Formula & Space group & Theory & Enthalpy of formation [eV per atom] \\
\hline
orthorhombic Hg$_5$MgSe$_5$Te & Pmm2, No. 25 & PBEsol & -0.3 \\